| compound | symmetry | case | functional | result |
|---|---|---|---|---|
| La2Ni2O5 | #84 | - | r2SCAN | mean electron mass 2.12 m_e |
| Nb3As2P | #44 | neutral antisite arsenic on the phosphorus sublattice (As(P)), 36-atom host supercell, chemical potentials taken from the elemental phases | SevenNet-0 (machine-learned potential) | defect formation energy 0.78 eV |